wurtzite AlN with Gd on 16.7% of the cation sites, (0001) film at -1% biaxial strain, one quasi-random Al40Gd8N48 cell by r2SCAN+rVV10 → ECN of Al 4.0, average bond length of Al 1.900 Å, ECN of Gd 4.0, average bond length of Gd 2.227 Å, ECN of N 3.6, average bond length of N 1.915 Å